{"compound": "low-density amorphous structure of InGaZnO4 at 4.75 grams per cubic centimetre", "system": "O atom (neighbours Zn at 2.03 Å (which has 5 O), In at 2.04 Å (4 O), In at 2.13 Å (5 O); 2.52 Å from the defect) at an O vacancy (charge +2; the missing O was bonded to 3 In; nearest metals In at 2.2 Å, In at 2.3 Å, In at 2.6 Å, Ga at 3.3 Å and Zn at 3.7 Å), 1 eV broadening, energies calibrated against the measured ZnO peak", "method": "r2SCAN with a full core hole", "remark": "such values missed their lab check; a learned potential made the glass; includes a lasting rearrangement of the glass", "O K-edge NEXAFS peak position (5th of 6) [eV]": 543.1, "O K-edge NEXAFS peak position (6th of 6) [eV]": 546.7}